First-principles data

With r2SCAN, we obtain for Y on Ti's site in amorphous Ti35Al15N50 (mean over sites) (remark: not checked against measurements; a learned potential made the glass; other atoms move most in some hops; some hops end in hardly any well; only 2 sites gave a value; sites were chosen for an easy hop of the host's atom) an E_m into a neighbouring V_Ti of 0.44 eV.
Calculations on Li on Ti's site in amorphous Ti35Al15N50 (mean over sites) with PBEsol on r2SCAN geometries (remark: not checked against measurements; a learned potential made the glass; only 1 site gave a value; sites were chosen for an easy hop of the host's atom) yield an E_m into a neighbouring V_Ti of 0.35 eV.